First-principles data

At the r2SCAN+rVV10 level, Bi₄SrS₇ (Cm) shows a crystallographic density D_x of 6.02 g/cm³, a formation energy with respect to competing phases of 36 meV atom⁻¹ and a cohesive energy per atom of 3.57 eV per atom.

At the r2SCAN meta-GGA level, CdGeN2 (Pna21) shows a crystallographic density D_x of 6.74 g/cm³ and a cohesive energy per atom of 3.74 eV per atom.

At the DFT (PBEsol) level, VPaO₅ (Pbcm) shows a crystallographic density D_x of 6.46 g/cm³ and a formation energy with respect to competing phases of -20 meV atom⁻¹.

At the r2SCAN meta-GGA level, Nb₁₅O₃₇ (C2/m) shows a crystallographic density D_x of 4.51 g/cm³, a formation energy with respect to competing phases of 2 meV atom⁻¹ and a DOS at E_F of 0.11 per eV per atom.

At the r2SCAN meta-GGA level, Al₆Au₅O₁₂ (Amm2) shows a crystallographic density D_x of 8.74 g/cm³, a formation energy with respect to competing phases of 48 meV atom⁻¹ and a cohesive energy per atom of 5.30 eV per atom.

According to r2SCAN+rVV10, CsAl5Sb4Te2 (I-4m2) has a crystallographic density D_x of 4.42 g/cm³, a formation energy with respect to competing phases of 21 meV atom⁻¹ and a cohesive energy per atom of 3.43 eV per atom.

At the r2SCAN meta-GGA level, NbC (P2/m) (non-spin-polarized) shows a crystallographic density D_x of 7.74 g/cm³, a cohesive energy per atom of 7.40 eV per atom and a DOS at E_F of 0.335 per eV per atom. When NbC (Fm-3m) is measured, the density is 7.788 g/cm³ and the cohesive energy is 384 kcal/mol.

At the r2SCAN+rVV10 level, OsC₂O₂I₂ (P1̄) shows a crystallographic density D_x of 5.19 g/cm³, a formation energy with respect to competing phases of -7 meV atom⁻¹ and a cohesive energy per atom of 5.22 eV per atom.

At the r2SCAN meta-GGA level, Sc12AlSe16 (I-43m) shows a crystallographic density D_x of 4.73 g/cm³, a formation energy with respect to competing phases of 37 meV atom⁻¹, a cohesive energy per atom of 5.05 eV per atom and a DOS at E_F of 0.30 per eV per atom.

At the r2SCAN meta-GGA level, Au₃Mn₂ (P4₁32) shows a crystallographic density D_x of 14.14 g/cm³, a formation energy with respect to competing phases of 160 meV atom⁻¹, a cohesive energy per atom of 3.51 eV per atom and a DOS at E_F of 0.43 per eV per atom.

According to r2SCANh, ThSr₂₃PoTe₇O₄₈ (P1̄) has a crystallographic density D_x of 5.70 g/cm³ and a formation energy with respect to competing phases of 32 meV atom⁻¹.

At the r2SCAN meta-GGA level, Ti7Mo2C6Sb2 (C2/m) shows a crystallographic density D_x of 6.14 g/cm³, a formation energy with respect to competing phases of 44 meV atom⁻¹, a cohesive energy per atom of 6.30 eV per atom and a DOS at E_F of 0.48 per eV per atom.

At the r2SCAN meta-GGA level, Nb₆O (P1̄) shows a crystallographic density D_x of 8.29 g/cm³, a formation energy with respect to competing phases of 22 meV atom⁻¹, a cohesive energy per atom of 6.53 eV per atom and a DOS at E_F of 0.69 per eV per atom.

At the r2SCAN+rVV10 level, Re₃WON₇H₄ (Pmc2₁) shows a crystallographic density D_x of 9.86 g/cm³, a formation energy with respect to competing phases of -2 meV atom⁻¹ and a cohesive energy per atom of 5.35 eV per atom.

According to HSE06+D3, ErGeSe₃ (R3̄) has a crystallographic density D_x of 6.24 g/cm³ and a formation energy with respect to competing phases of 40 meV atom⁻¹.

According to r2SCAN+rVV10, CoPSe (Pbca) has a crystallographic density D_x of 6.42 g/cm³, a formation energy with respect to competing phases of 35 meV atom⁻¹ and a cohesive energy per atom of 4.22 eV per atom. As measured, CoPSe (Pbca) has a density of 6.39 g/cm³ (pararammelsbergite type, 298 K, X-ray density).

According to r2SCAN0, ScBa₂₆O₂₆N (I4mm) has a crystallographic density D_x of 6.01 g/cm³.

At the r2SCAN meta-GGA level, Ru₆Dy₂Ca₃KSi₆ (P4mm) shows a crystallographic density D_x of 5.33 g/cm³, a formation energy with respect to competing phases of 36 meV atom⁻¹ and a DOS at E_F of 0.55 per eV per atom.

At the revTPSS level, TiCrIn5 (Cmmm) shows a crystallographic density D_x of 7.77 g/cm³ and a DOS at E_F of 0.58 per eV per atom.

According to r2SCAN meta-GGA, V2O5 (P4/nmm) has a crystallographic density D_x of 3.37 g/cm³ and a cohesive energy per atom of 5.81 eV per atom. As measured, V2O5 (Pmmn) has a density of 3.357 g/cm³ and a cohesive energy of 5.56 eV per atom.

According to r2SCAN meta-GGA, Zn₄KP₃ (Cmcm) has a crystallographic density D_x of 4.29 g/cm³, a formation energy with respect to competing phases of -14 meV atom⁻¹ and a cohesive energy per atom of 2.53 eV per atom.

According to r2SCAN meta-GGA, V₂Ca₃O₈ (Fddd) has a crystallographic density D_x of 3.28 g/cm³, a formation energy with respect to competing phases of -17 meV atom⁻¹ and a cohesive energy per atom of 6.04 eV per atom. In the lab, V2Ca3O8 (II, trigonal, R3c) shows a density of 3.172 g/cm³.

At the r2SCAN meta-GGA level, NiLaSi₂ (Cmcm) shows a crystallographic density D_x of 5.85 g/cm³, a formation energy with respect to competing phases of -25 meV atom⁻¹, a cohesive energy per atom of 5.31 eV per atom and a DOS at E_F of 0.41 per eV per atom.

At the r2SCAN meta-GGA level, TcZr₇Pb₇BaO₂₄ (R3) shows a crystallographic density D_x of 7.85 g/cm³ and a formation energy with respect to competing phases of 36 meV atom⁻¹.

According to r2SCAN meta-GGA, Ti₅ScC₄N₂ (P3̄m1) has a crystallographic density D_x of 4.87 g/cm³ and a DOS at E_F of 0.155 per eV per atom.

According to r2SCAN+rVV10, Sc₂Ge₂S₅ (P3̄m1) has a crystallographic density D_x of 3.54 g/cm³, a formation energy with respect to competing phases of 120 meV atom⁻¹ and a cohesive energy per atom of 4.79 eV per atom.

At the r2SCAN meta-GGA level, La₄Si₄O₅N₆ (P2₁3) shows a crystallographic density D_x of 4.91 g/cm³, a formation energy with respect to competing phases of 194 meV atom⁻¹ and a cohesive energy per atom of 6.30 eV per atom.

According to r2SCAN meta-GGA, ordered Ga₀.₅Al₀.₅ (Cmcm) has a crystallographic density D_x of 4.80 g/cm³, a cohesive energy per atom of 3.16 eV per atom and a DOS at E_F of 0.352 per eV per atom.

According to DFT (PBEsol), Ta2RuAu (P4/nmm) has a crystallographic density D_x of 16.66 g/cm³, a formation energy with respect to competing phases of 43 meV atom⁻¹ and a DOS at E_F of 0.60 per eV per atom.

At the r2SCAN+rVV10 level, MoSnO₄F₂ (P1̄) shows a crystallographic density D_x of 5.42 g/cm³, a formation energy with respect to competing phases of 131 meV atom⁻¹ and a cohesive energy per atom of 4.93 eV per atom.

At the r2SCAN meta-GGA level, NiMgNd₂O₆ (P2₁/c) shows a crystallographic density D_x of 6.96 g/cm³ and a formation energy with respect to competing phases of -40 meV atom⁻¹.

At the r2SCAN meta-GGA level, Ga₂Y₄SiSb (Cmcm) shows a crystallographic density D_x of 5.37 g/cm³, a formation energy with respect to competing phases of 46 meV atom⁻¹, a cohesive energy per atom of 4.60 eV per atom and a DOS at E_F of 0.56 per eV per atom.